crystal; symmetry; theory; result
AgCuAl2Se4; I-42m, no. 121; the study of doping limits (r²SCAN, against HSE06's band edges); "n-type doping limit below the conduction-band bottom 0.83 eV; p-type doping limit above the valence-band top -0.29 eV; higher doping limit 0.83 eV"
MgSnP2; I-42d; the study of doping limits (r²SCAN+rVV10, against HSE06's band edges); "n-type doping limit below the conduction-band bottom 0.24 eV; p-type doping limit above the valence-band top 0.65 eV; lower doping limit 0.24 eV"
Cu2HgIn2S5; Cm, no. 8; the study of doping limits (r²SCAN+rVV10, against HSE06's band edges); "n-type doping limit below the conduction-band bottom 0.18 eV; p-type doping limit above the valence-band top 0.11 eV; lower doping limit 0.11 eV"
AgAl3As2Se2; P-4m2, no. 115; the study of doping limits (r²SCAN, against HSE06's band edges); "n-type doping limit below the conduction-band bottom 0.98 eV; p-type doping limit above the valence-band top 0.34 eV"
MgZn3S4; P-43m, no. 215; the study of doping limits (r²SCAN, against HSE06's band edges); "n-type doping limit below the conduction-band bottom 0.09 eV; p-type doping limit above the valence-band top -0.02 eV; higher doping limit 0.09 eV"
Cu2CdSnSeS3; Cm; the study of doping limits (r²SCAN, against HSE06's band edges); "n-type doping limit below the conduction-band bottom 0.158 eV; p-type doping limit above the valence-band top 0.25 eV"
Sr3MoO6; R-3, no. 148; the study of doping limits (r²SCAN, against HSE06's band edges); "n-type doping limit below the conduction-band bottom -0.47 eV; p-type doping limit above the valence-band top 1.29 eV; lower doping limit -0.47 eV"
BiMgO3; R3, no. 146; the study of doping limits (r²SCAN, against HSE06's band edges); "n-type doping limit below the conduction-band bottom 1.34 eV; p-type doping limit above the valence-band top 0.65 eV"
NdZnAsO; P4/nmm, no. 129; the study of doping limits (r²SCAN, against HSE06's band edges); "n-type doping limit below the conduction-band bottom 0.54 eV; p-type doping limit above the valence-band top -0.80 eV"
Sc2Zr5O13; R3, no. 146; the study of doping limits (r²SCAN, against HSE06's band edges); "n-type doping limit below the conduction-band bottom 0.91 eV; p-type doping limit above the valence-band top 2.33 eV"
KAg2SbS4; I-42m, no. 121; the study of doping limits (r²SCAN, against HSE06's band edges); n-type doping limit below the conduction-band bottom 0.50 eV
Ga2SbP; I-42d, no. 122; the study of doping limits (r²SCAN, against HSE06's band edges); "n-type doping limit below the conduction-band bottom 0.07 eV; p-type doping limit above the valence-band top -0.76 eV"
KMgSb; P4/nmm, no. 129; the study of doping limits (r²SCAN+rVV10, against HSE06's band edges); "n-type doping limit below the conduction-band bottom -0.12 eV; p-type doping limit above the valence-band top -0.63 eV; lower doping limit -0.63 eV"
chalcopyrite copper gallium telluride; -; the study of doping limits (r²SCAN+rVV10, against HSE06's band edges); "n-type doping limit below the conduction-band bottom 0.76 eV; p-type doping limit above the valence-band top -0.41 eV"
Ca3Ga4O9; Cmm2, no. 35; the study of doping limits (r²SCAN, against HSE06's band edges); "n-type doping limit below the conduction-band bottom -0.16 eV; p-type doping limit above the valence-band top 1.19 eV"
MgCd2S3; Cmc2_1, no. 36; the study of doping limits (r²SCAN+rVV10, against HSE06's band edges); "n-type doping limit below the conduction-band bottom -0.43 eV; p-type doping limit above the valence-band top 0.13 eV; lower doping limit -0.43 eV"
Ga2AlAsTe3; Cm, no. 8; the study of doping limits (r²SCAN, against HSE06's band edges); n-type doping limit below the conduction-band bottom 0.13 eV
CaAs2P; P-1, no. 2; the study of doping limits (r²SCAN, against HSE06's band edges); "n-type doping limit below the conduction-band bottom -0.56 eV; p-type doping limit above the valence-band top -1.00 eV"
Cu2In2Se3S; C2; the study of doping limits (r²SCAN, against HSE06's band edges); "n-type doping limit below the conduction-band bottom -0.23 eV; p-type doping limit above the valence-band top -0.15 eV; lower doping limit -0.23 eV"
Zr6Tl2O; Fm-3m; the study of doping limits (r²SCAN, against HSE06's band edges); "n-type doping limit below the conduction-band bottom -0.45 eV; p-type doping limit above the valence-band top -0.18 eV"
CdZnGe2Sb4; I-4, no. 82; the study of doping limits (r²SCAN, against HSE06's band edges); "n-type doping limit below the conduction-band bottom -0.17 eV; p-type doping limit above the valence-band top -0.24 eV"
Cu2Ga2Te3S; C2; the study of doping limits (r²SCAN, against HSE06's band edges); "n-type doping limit below the conduction-band bottom 0.59 eV; p-type doping limit above the valence-band top -0.28 eV; higher doping limit 0.59 eV"
strontium zirconium selenide; Pnma, no. 62; the study of doping limits (r²SCAN, against HSE06's band edges); "n-type doping limit below the conduction-band bottom -0.53 eV; p-type doping limit above the valence-band top -0.52 eV; higher doping limit -0.52 eV"
w-aluminum nitride; -; the study of doping limits (r²SCAN+rVV10, against HSE06's band edges); "n-type doping limit below the conduction-band bottom -0.21 eV; p-type doping limit above the valence-band top 0.14 eV; higher doping limit 0.14 eV"